DFT-LDA run on rhombohedral InAsO2 (space group #166), at the lattice parameters of InScO2 finished: density of states within about 0.2 eV of the Fermi level = 0.177 states/eV per atom, mean Fermi velocity = 9.257 10⁵ m/s